Compound  System  Method  Remark  Result
amorphous InGaZnO4 (cooled at 270 K/ps)  O atom (neighbours Zn at 2.05 Å (which has 4 O), In at 2.13 Å (5 O), In at 2.14 Å (5 O), In at 2.24 Å (5 O)), defect-free, quenched sample 8  LAK ΔSCF on r2SCAN geometries  not checked against measurements; a learned potential made the glass  oxygen 1s core-level binding energy minus its mean value in the film without defects 0.77 eV
a-InGaZnO (In:Ga:Zn = 1:3:2)  O atom (neighbours Ga at 1.83 Å (which has 4 O), Ga at 1.84 Å (4 O), Zn at 2.08 Å (5 O); 2.86 Å from the defect) at an O vacancy holding one H (charge -1; as H on metal; the missing O was bonded to 1 In and 2 Ga; nearest metals Ga at 1.8 Å, Ga at 2.0 Å, Ga at 2.8 Å, In at 3.0 Å and Zn at 3.3 Å)  LAK on r2SCAN geometries  such values missed their lab check; a learned potential made the glass; metals trap two of the electrons, and in HSE06 such forms are almost never as stable as charge +1; includes a lasting rearrangement of the glass  ¹⁷O quadrupolar coupling constant C_Q -4.75 MHz; quadrupolar asymmetry 0.54
amorphous In-Ga mixed oxide with a molar In-to-Ga ratio of 1:1  In atom (neighbours O at 1.99, 2.05, 2.07 and 2.13 Å; nearest metal In at 3.17 Å; 3.59 Å from the defect) at an O vacancy holding one H (charge 0; as H on metal; the missing O was bonded to 3 In; nearest metals In at 1.9 Å, In at 2.1 Å, Ga at 3.2 Å, In at 3.3 Å and In at 3.5 Å)  LAK on r2SCAN geometries  a learned potential made the glass; it may ionize in a larger cell; this form is never the stable one in HSE06  integrated s spin density within the atom's PAW sphere 0.002 electrons; p component of the local spin magnetization in the PAW sphere 0.001 electrons; net spin of d character in the atom's projector augmented-wave sphere 0.000 electrons
one helium atom on free-standing single-layer hexagonal BN containing a single boron vacancy  -  transition-state theory on RPBE-D3(0) on r2SCAN+rVV10 geometries  not checked against measurements; rough, by a factor of ten or more; no tunnelling  log10 of the permeation rate per pore in s⁻¹ from the gas at 1 bar and 25 °C -25.6; log10 of the permeation rate per pore in s⁻¹ from the gas at 1 bar and 400 °C -7.6